Calculated properties

When tetragonal IrCuZnGa (I-4m2) is calculated with MACE-MPA-0 (machine-learned potential), the polycrystalline shear modulus in the Voigt-Reuss-Hill approximation is 50.07 GPa, the isotropic Young's modulus in the Voigt–Reuss–Hill (VRH) scheme is 136.2 GPa, the elastic stiffness constant C11 is 211.2 GPa, the elastic stiffness constant C12 is 125.5 GPa, the elastic stiffness constant C13 is 148.3 GPa and the elastic stiffness constant C33 is 197.1 GPa.

We ran DFT-r2SCAN on neutral Vac_Ge (next to 2 Ge, 2 Mo and 2 Ti) in monoclinic TiMo3Ge7Si (Pm) (supercell of 24 atoms) and found that its DOS near E_F (about ±0.4 eV) is 0.489 states/eV per atom.

When the (11-20) surface plane of trigonal CsKCd2Sb2 (P-3m1) (7.2 Å thick film) is calculated with HISS (remark: doubtful: it includes the strain energy of another functional's geometry), the γ_surf is 0.4 J m⁻².

When the (10-11) surface plane of rhombohedral Ag2Cu3 (R-3m) (4.7 Å thick film) is calculated with r2SCAN+D4, the calculated band gap E_g is 0.0 eV.

We ran DFT-HSE06 on Sb substituting for N (3-fold site) in P4N6O (Pnnm) (1 in 24) and found that its calculated largest eigenvalue gap in the neighborhood of the Fermi level is 4.177 eV and its calculated E_LUMO − E_HOMO is 4.177 eV.

We ran PET-OMat-S (machine-learned potential) on orthorhombic Al3In2P2Sb3 (Imm2) and found that its B_0 is 53 GPa.

When tetragonal Cs4RuO4 (I4/m) is calculated with DFT-r2SCAN (remark: not the ground state), the ΔE_f is -1.4 eV atom⁻¹.

When the (001) surface plane of orthorhombic Ru2Ni (Cmcm) (4.2 Å thick film) is calculated with DFT-HSE06, the DOS near E_F (about ±0.2 eV) is 0.826 states/eV per atom.

We ran WC on ZrNi2Sn (P63/mmc) (remark: doubtful: it includes the strain energy of another functional's geometry) and found that its ΔE_f is -0.5 eV atom⁻¹.

When the (10-10) surface plane of trigonal CsK2At3 (P-3m1) (9.0 Å thick film) is calculated with DFT-HSE06, the electron affinity (EA) is 2.0 eV.

We ran MACE-MPA-0 (machine-learned potential) on orthorhombic Ti2TaVO8 (Imm2) and found that its polycrystalline shear modulus in the Voigt-Reuss-Hill approximation is 83.51 GPa, its isotropic Young's modulus in the Voigt–Reuss–Hill (VRH) scheme is 219.2 GPa, its Hill-averaged Poisson ratio is 0.313, its polycrystalline P-wave velocity is 7.361 km s⁻¹, its polycrystalline transverse sound velocity is 3.842 km s⁻¹ and its θ_D from elastic constants is 572.9 K.

We ran r2SCAN+SOC on neutral Vac_F (site 1 of 2) in tetragonal Ba2AuTe2F2 (P-4m2) (28-atom cell, chemical potentials of the pure elements) and found that its defect formation energy is 4.7 eV.

When a neutral Mo vacancy (site 3 of 3) in WMo3S6Te2 (Pm) (24-atom cell, from the pure elements) is calculated with r2SCAN+rVV10, the defect formation energy is 5.3 eV.

We ran r2SCAN+rVV10+SOC on Ga_Li in cubic Li3BaNb4O12 (Im-3) (on 1 of 6 sublattice sites) and found that its DOS near E_F (about ±0.4 eV) is 0.143 states/eV per atom.

When neutral Zr_Ga in tetragonal Zr4CuGa (I422) (24-atom cell, chemical potentials of the pure elements) is calculated with r2SCAN+SOC (remark: doubtful: it includes the strain energy of another functional's geometry), the defect formation energy is 2.3 eV.

When neutral Vac_O (next to 1 Hf) in orthorhombic Sr4HfCoO8 (Cmmm) (supercell of 28 atoms) is calculated with DFT-r2SCAN, the max. displacement of host atoms is 0.339 Å.